DFT results

amorphous InGaZnO4 of low density (5.53 g/cm³), O atom (bonded to 1 In, 1 Ga and 2 Zn; 2.57 Å from the defect) at an O vacancy (charge 0; the missing O was bonded to 3 In and 1 Zn; nearest metals In at 1.7 Å, Zn at 2.0 Å, In at 2.5 Å, In at 2.9 Å and In at 2.9 Å) by HSE06 on r2SCAN geometries (remark: such values missed their lab check; a learned potential made the glass) -> quadrupole coupling C_Q of ¹⁷O -3.18 MHz